Crystal; Space group; System; Functional; Result
BaSrBi10; C2/m, #12; +2.25% shear strain between [010] and [100]; DFT-PBEsol; "avg. NN distance rNN 3.219 Å; shortest Sr–X distance (X in the first shell) 3.443 Å; maximum first-shell Sr–neighbour separation r_max 4.159 Å"
YAuC2; Amm2, #38; on the lattice of YRhC2; DFT (r2SCAN); "avg. NN distance rNN 1.878 Å; average Au-site bond length (4 nearest neighbors) 2.094 Å"